Calculations on an ordered monolayer of the thiol C8H18S (R-SH → RS* + ½ H2, R = octyl) on adsorbate-free ZrN(100) (4.77 molecules per square nanometre, with 1 in the computational cell) with rev-vdW-DF2 (remark: not checked against measurements) yield a reaction energy per molecule (from the uncoated surface and the gas, negative if favourable) of -2.46 eV, a reaction energy per area (from the uncoated surface and the gas, negative if favourable) of -11.8 eV/nm² and a work function of the uncoated surface of 2.73 eV.
With BEEF-vdW on rev-vdW-DF2 geometries, we obtain for an ordered monolayer of the phosphonic acid C12H11O3P (R-PO(OH)2 → RPO3H* + ½ H2, R = biphenyl-4-yl) on bare Ta(110) (4.35 molecules per nm², 2 per cell) (remark: not checked against measurements) a reaction energy per molecule (from the uncoated surface and the gas, negative if favourable) of -3.04 eV and a work function of the uncoated surface of 5.00 eV.